Simulation summary

AuCs<sub>2</sub>H<sub>5</sub> in I4mm; r2SCAN meta-GGA; rms displacement at 298 K (Cs, c) 0.188 Å; rms displacement at 298 K (Cs, perpendicular to c) 0.188 Å; rms displacement at 298 K (Au, c) 0.164 Å; rms displacement at 298 K (Au, perpendicular to c) 0.169 Å; rms displacement at 298 K (H, c) 0.247 Å; rms displacement at 298 K (H, perpendicular to c) 0.229 Å